First-principles data

[r2SCAN] WMo2Ni2 in I4mm, -1.6% uniaxial strain along [001]: near-Fermi-level density of states (DOS, window half-width ≈ 0.2 eV) = 0.307 states/eV per atom, E_strained − E_unstrained = 4.531 meV atom⁻¹, uniaxial stress σ (positive in tension) = -6.669 GPa
[r2SCAN] ZrNbO4 in R-3m: near-Fermi-level density of states (DOS, window half-width ≈ 0.2 eV) = 1.052 states/eV per atom